Computed values

ZnCr2F12 (space group P-1)
functional: r2SCAN+U+rVV10
m(Cr): 0.85 μB